Calculated properties

## Pt1 Si2 Zr1 (010) surface (No. 26), film 6.9 angstroms in thickness
revPBE results
remark: doubtful: it includes the strain energy of another functional's geometry
surface energy: 2.30 J/m2

## hcp Pd (P63/mmc), (10-10) surface, 14.4 Å film
EAM (force field) results
surface energy: 1.60 J/m2
experiment: Pd (fcc, Fm-3m): mean surface energy 2.1 J/m²

## Cd1 Hg1 Na1 Sc1 (110) surface (No. 99), film 7.4 angstroms in thickness
GGA-PBEsol results
surface energy: 0.81 J/m2

## Al1 Ga1 Li2 O4 (010) surface (No. 12), film 5.8 angstroms in thickness
DFT-LDA results
remark: doubtful: it includes the strain energy of another functional's geometry
surface energy: 2.13 J/m2

## boron nitride (110) surface (No. 216), film 12.7 angstroms in thickness
SevenNet-l3i5 (machine-learned potential) results
surface energy: 2.19 J/m2

## body-centered cubic potassium metal (001) surface, film 10.4 angstroms in thickness
AM05 results
surface energy: 0.12 J/m2
experiment: K (bcc, Im-3m): mean surface energy 0.149 J/m²

## rhombohedral caesium germanium bromide (11-20) surface (No. 160), film 8.0 angstroms in thickness
GGA-PBE results
surface energy: 0.04 J/m2

## platinum(IV) sulfide (001) surface (No. 58), film 9.2 angstroms in thickness
revPBE results
surface energy: 0.41 J/m2

## rock-salt manganese monoxide (001) surface, film 17.4 angstroms in thickness
PET-OMat-S (machine-learned potential) results
remark: not the ground state
surface energy: 0.54 J/m2

## Si6 Ta2 W1 (001) surface (No. 21), film 19.6 angstroms in thickness
SevenNet-0 (machine-learned potential) results
surface energy: 1.57 J/m2

## Co3 La2 (110) surface (No. 64), film 4.3 angstroms in thickness
PET-OMat-S (machine-learned potential) results
surface energy: 0.70 J/m2

## CoNiGeSi (P21/m), (001) surface, 17.5 Å film
DFT-LDA results
remark: doubtful: it includes the strain energy of another functional's geometry
surface energy: 2.05 J/m2

## B1 Ga1 P2 (11-20) surface (No. 156), film 7.0 angstroms in thickness
RPBE results
remark: doubtful: it includes the strain energy of another functional's geometry
surface energy: 0.27 J/m2

## Al1 In1 N4 Sc2 (11-20) surface (No. 166), film 6.3 angstroms in thickness
PET-OMat-S (machine-learned potential) results
surface energy: 1.89 J/m2

## alpha-quartz silicon dioxide (0001) surface, film 9.2 angstroms in thickness
GGA-PBEsol results
surface energy: 2.34 J/m2
experiment: SiO2 (quartz, P3121): mean surface energy 0.78 J/m² (powder)

## Al1 Au1 (010) surface (No. 11), film 7.0 angstroms in thickness
DFT-LDA results
remark: doubtful: it includes the strain energy of another functional's geometry
surface energy: 1.25 J/m2

## Cl1 F1 Li2 (110) surface (No. 123), film 21.2 angstroms in thickness
AM05 results
surface energy: -0.22 J/m2

## tantalum(V) oxide (010) surface (No. 65), film 13.0 angstroms in thickness
r2SCAN+D3(BJ)-ATM results
surface energy: 0.91 J/m2

## wurtzite GaN (P63mc), (10-10) surface, 8.3 Å film
r²SCAN results
remark: doubtful: it includes the strain energy of another functional's geometry
surface energy: 2.02 J/m2

## TiSi (Cmmm), (010) surface, 8.2 Å film
r²SCAN results
surface energy: 1.20 J/m2

## zinc-blende titanium monocarbide (110) surface, film 11.7 angstroms in thickness
GGA-PBE results
surface energy: 1.88 J/m2
experiment: TiC (Fm-3m): mean surface energy 1.19 J/m² (face)

## SrCuO2 (Cmcm), (001) surface, 4.0 Å film
MACE-MPA-0 (machine-learned potential) results
surface energy: 0.82 J/m2

## BeZn2SSe2 (P3m1), (11-20) surface, 5.7 Å film
PBEsol+D3(BJ) results
remark: doubtful: it includes the strain energy of another functional's geometry
surface energy: 0.65 J/m2

## B1 Ga1 N2 (11-20) surface (No. 156), film 5.7 angstroms in thickness
PET-OMat-S (machine-learned potential) results
surface energy: -0.02 J/m2

## Al1 O6 Y3 (010) surface (No. 8), film 5.2 angstroms in thickness
PET-OMAD-S (machine-learned potential) results
surface energy: 1.04 J/m2

## Hg1 S5 Zn4 (11-20) surface (No. 160), film 5.8 angstroms in thickness
PBEsol+D3(BJ) results
remark: doubtful: it includes the strain energy of another functional's geometry
surface energy: 0.80 J/m2

## YAlO3 (R-3c), (11-20) surface, 10.5 Å film
SevenNet-l3i5+D3(BJ) (machine-learned potential) results
surface energy: 1.65 J/m2

## N4 Nb3 Ta1 (100) surface (No. 44), film 4.4 angstroms in thickness
GGA-PBE results
remark: doubtful: it includes the strain energy of another functional's geometry
surface energy: 2.64 J/m2

## magnesia (110) surface, film 17.9 angstroms in thickness
r2SCAN+rVV10 results
remark: doubtful: it includes the strain energy of another functional's geometry
surface energy: 2.69 J/m2
experiment: MgO (Fm-3m): mean surface energy 1 J/m² (298 K, in vacuum or inert gas)

## AuCuSn2 (P-3m1), (10-10) surface, 14.9 Å film
GGA-PBE results
surface energy: 0.61 J/m2

## K2S (Fm-3m), (111) surface, 4.3 Å film
CHGNet 0.3.0 (machine-learned potential) results
surface energy: 0.12 J/m2

## double hexagonal close-packed lanthanum metal (0001) surface, film 9.1 angstroms in thickness
AM05 results
surface energy: 0.89 J/m2